Computed values

r²SCAN+rVV10 gives an unsupported ultrathin film of rutile-phase GeO$_2$ (P42/mnm) consisting of 6 cation planes parallel to (101) (2 by 1 cell, each surface having taken up 5 HF for every 46 Å²) (remark: not checked against measurements; some molecules are loosely bound and turn easily; sensitive to the arrangement of H) an average cation–OH bond length for OH coordinated to 2 cations on the lower-vacuum-level face of 1.88 Å, an average Bader charge q(OH) at sites with 2 nearest-neighbour cations on the face of lower vacuum level of -0.61 e and a mean Bader charge of H2O bound to no cations (at the face with the lower vacuum level) of 0.08 e.
r²SCAN+rVV10 predicts that a free-standing (10-10) film of 10 cation layers cut from α (corundum, R-3c) Ga2O3 (indexed on a 5.0 × 5.0 × 13.4 Å cell, with 3 H2O taken up on each face per 67 Å² cell) (remark: not checked against measurements) has a mean d(M–OH) for surface OH bonded to 2 cations of 1.95 Å, an average Bader charge of surface OH bonded to 2 cations of -0.64 e, a mean d(M–OH) for surface OH bonded to 3 cations of 2.09 Å and an average Bader charge of surface OH bonded to 3 cations of -0.67 e.